## alpha-Al2O3 (R-3c), C on O's site next to C on O's site, charge 0, spin 1, about C1 symmetry, nucleus: O with 4 Al at 1.83 to 2.06 Å, 3.48 Å from the atom with the most spin
r²SCAN on HSE06 geometries results
remark: in a test radical the isotropic part was over 25% off the all-electron value
isotropic ¹⁷O HFCC: -10.1 MHz
axial component of the ¹⁷O hyperfine tensor, (A∥ − A_iso)/2: -1.97 MHz

## monoclinic HfO2 (P21/c), Sn on Hf's site next to W on Hf's site, charge -2, spin 1, about C1 symmetry, nucleus: O with 1 W at 1.99 Å, 1 Hf at 2.04 Å and 1 Sn at 2.28 Å, 1.99 Å from the atom with the most spin
PBEsol on HSE06 geometries results
isotropic ¹⁷O HFCC: 0.92 MHz
axial component of the ¹⁷O hyperfine tensor, (A∥ − A_iso)/2: -2.50 MHz
Voronoi spin population of the atom: 0.070 electrons

## cassiterite (SnO2), Ni_Sn, charge -1, spin 3/2, about D2h symmetry, nucleus: O with 1 Ni at 2.01 Å and 2 Sn at 2.05 Å, 2.01 Å from the atom with the most spin, mean of 2 alike
HSE results
remark: the ground state is unsure
isotropic ¹⁷O HFCC: -24.7 MHz
axial component of the ¹⁷O hyperfine tensor, (A∥ − A_iso)/2: -4.19 MHz
quadrupolar coupling constant χ of oxygen-17: 6.12 MHz
asymmetry parameter of the electric-field-gradient (EFG) tensor: 0.02
Voronoi spin population of the atom: 0.131 electrons
s-orbital spin population in the atom's PAW sphere: 0.009 electrons

## monoclinic ZrO2 (P21/c, monoclinic), Ge_Zr-Al_Zr pair, charge 0, spin 1/2, about C1 symmetry, nucleus: O with 1 Al at 1.93 Å and 1 Zr at 2.21 Å, with the most spin
DD-PBE0 on HSE06 geometries results
remark: a lower, rearranged state exists
isotropic ¹⁷O HFCC: -48.3 MHz
axial component of the ¹⁷O hyperfine tensor, (A∥ − A_iso)/2: -121 MHz
quadrupolar coupling constant χ of oxygen-17: -13.6 MHz
Voronoi spin population of the atom: 0.801 electrons

## HfZrO4 (Pc, monoclinic), C_O-Al_Zr pair, polar orthorhombic phase, Hf and Zr in alternate (001) planes, charge 0, spin 1/2, on the O site with 1 Hf and 2 Zr at a mean 2.11 Å, about C1 symmetry, nucleus: O with 2 Hf at 2.03 to 2.14 Å and 1 Zr at 2.09 Å, 2.73 Å from the atom with the most spin
HSE results
isotropic ¹⁷O HFCC: -10.5 MHz
axial component of the ¹⁷O hyperfine tensor, (A∥ − A_iso)/2: -4.09 MHz
quadrupolar coupling constant χ of oxygen-17: 1.47 MHz
asymmetry parameter of the electric-field-gradient (EFG) tensor: 0.30
Voronoi spin population of the atom: 0.027 electrons
s-orbital spin population in the atom's PAW sphere: 0.001 electrons

## rutile TiO2 (P42/mnm), Pd on Ti's site, charge -2, spin 1, about D2h symmetry, nucleus: O with 2 Ti at 1.86 Å and 1 Pd at 2.10 Å, 2.1 Å from the atom with the most spin, mean of 2 alike
HSE results
isotropic ¹⁷O HFCC: -38.6 MHz
axial component of the ¹⁷O hyperfine tensor, (A∥ − A_iso)/2: -3.38 MHz
quadrupolar coupling constant χ of oxygen-17: -2.78 MHz
asymmetry parameter of the electric-field-gradient (EFG) tensor: 0.36
Voronoi spin population of the atom: 0.049 electrons
s-orbital spin population in the atom's PAW sphere: 0.009 electrons

## tetragonal SrTiO3 (I4/mcm), Mo on Ti's site, charge +1, spin 1/2, about C1 symmetry, nucleus: O with 1 Ti at 1.93 Å, 1 Mo at 2.00 Å and 2 Sr at 2.70 to 2.76 Å, 2.0 Å from the atom with the most spin
PBEsol on HSE06 geometries results
remark: some of the distortion may be the host's own
isotropic ¹⁷O HFCC: 2.37 MHz
axial component of the ¹⁷O hyperfine tensor, (A∥ − A_iso)/2: -3.82 MHz
quadrupolar coupling constant χ of oxygen-17: -1.31 MHz
Voronoi spin population of the atom: 0.035 electrons

## beta-Ga2O3, In_Ga-Be_Ga pair, charge +1, spin 1, on the Ga site with 4 O at a mean 1.84 Å and the Ga site with 6 O at a mean 2.00 Å, about C1 symmetry, nucleus: O with 3 Ga at 1.87 to 2.00 Å, 4.55 Å from the atom with the most spin
DD-PBE0 on HSE06 geometries results
isotropic ¹⁷O HFCC: -25.9 MHz
axial component of the ¹⁷O hyperfine tensor, (A∥ − A_iso)/2: -19.0 MHz
quadrupolar coupling constant χ of oxygen-17: 1.50 MHz
Voronoi spin population of the atom: 0.222 electrons

## α-quartz SiO2, S_O-C_Si pair, charge +1, spin 1/2, about C1 symmetry, nucleus: O with 2 Si at 1.61 Å, 3.29 Å from the atom with the most spin
PBEsol on HSE06 geometries results
isotropic ¹⁷O HFCC: -6.78 MHz
axial component of the ¹⁷O hyperfine tensor, (A∥ − A_iso)/2: -2.31 MHz
quadrupolar coupling constant χ of oxygen-17: -4.99 MHz
Voronoi spin population of the atom: 0.020 electrons

## hexagonal La2O3 (P-3m1, trigonal), Co_La, charge 0, spin 2, about Cs symmetry, nucleus: O with 1 Co at 1.83 Å and 3 La at 2.54 to 2.61 Å, 1.83 Å from the atom with the most spin, mean of 2 alike
PBEsol on HSE06 geometries results
isotropic ¹⁷O HFCC: -9.07 MHz
axial component of the ¹⁷O hyperfine tensor, (A∥ − A_iso)/2: -1.45 MHz
quadrupolar coupling constant χ of oxygen-17: -1.82 MHz
Voronoi spin population of the atom: 0.319 electrons

## MgO (Fm-3m), B on Mg's site next to Ti on Mg's site, charge -1, spin 1, about Cs symmetry, nucleus: O with 5 Mg at 1.96 to 2.06 Å, 4.79 Å from the atom with the most spin
HSE results
isotropic ¹⁷O HFCC: -24.9 MHz
axial component of the ¹⁷O hyperfine tensor, (A∥ − A_iso)/2: -3.44 MHz
quadrupolar coupling constant χ of oxygen-17: 1.41 MHz
asymmetry parameter of the electric-field-gradient (EFG) tensor: 0.14
Voronoi spin population of the atom: 0.049 electrons
s-orbital spin population in the atom's PAW sphere: 0.006 electrons

## ZnO, N_O-Cu_Zn pair, charge +3, spin 1/2, about Cs symmetry, nucleus: O with 4 Zn at 1.89 to 1.99 Å, 4.05 Å from the atom with the most spin
DD-PBE0 on HSE06 geometries results
remark: may be spin-contaminated
isotropic ¹⁷O HFCC: -1.78 MHz
axial component of the ¹⁷O hyperfine tensor, (A∥ − A_iso)/2: -0.85 MHz
quadrupolar coupling constant χ of oxygen-17: -1.12 MHz
Voronoi spin population of the atom: 0.004 electrons